PBEsol gives Pd₁₄ZnAl [P4/mmm] a DOS near E_F (about ±0.4 eV) of 1.103 states/eV per atom.
PBEsol predicts that an Au substitutional on Ni (next to 2 Si and 6 V) in V₂CoNi₂Si₄ [P3m1] (1 in 8) has a DOS near E_F (about ±0.4 eV) of 0.636 states/eV per atom, a net spin magnetic moment per cell of 0.000 μB and a largest local magnetic moment (spin contribution) of 0.000 μB.